- KHBr2 in R-3m, rhombohedral: PET-OMat-S (machine-learned potential) lowest ω_opt(Γ) (< 0 if imaginary) 50.60 cm-1
- Ti2MoAlN2 in Imm2, at 8 GPa: r2SCAN+SOC electronic density of states near the Fermi level (within about 0.2 eV) 0.623 states/eV per atom
- TiTa2Mo3 in Cmm2: HSE12s average volume per atom 16.4 Å³ per atom
- WV in Fd-3m, cubic, constrained to the TaW lattice: HSE06 hybrid DFT electronic density of states near the Fermi level (within about 0.2 eV) 0.803 states/eV per atom, average Fermi velocity 6.458 10⁵ m/s
- ZrBaN2 in P4/nmm, tetragonal, at 16 GPa: r2SCAN meta-GGA ΔV/V0 -11.14 %
- hexagonal perovskite NiBaO3, biaxial ε∥ = +0.75%, (10-10) plane: r2SCAN meta-GGA (remark: without LO-TO splitting) highest Γ-point phonon frequency 640 cm-1
- TaSi in P213: r2SCAN meta-GGA (remark: without LO-TO splitting) highest Γ-point phonon frequency 422 cm-1
- ZnAgHf in P4/nmm, tetragonal: revTPSS electronic density of states near the Fermi level (within about 0.2 eV) 0.502 states/eV per atom